Simulation summary

| Crystal | Space group | Case | Method | Calculated band gap [eV] |
|---|---|---|---|---|
| Au2Cu3InSn6 | P-3m1 | (10-10) surface, 11.2 Å film | HSE12 | 0.00 |